[r²SCAN] MnRh2Pb4 (space group P4/mmm) (remark: not the ground state): K0 = 85 GPa
[r²SCAN] InGa3SbAs3 (space group P1): K0 = 62 GPa
[r²SCAN] La2Rh3Al (space group R-3m): K0 = 117 GPa
[PET-MAD-S 1.6 (machine-learned potential)] Cd2AlNS2 (space group Cmc2_1): K0 = 92 GPa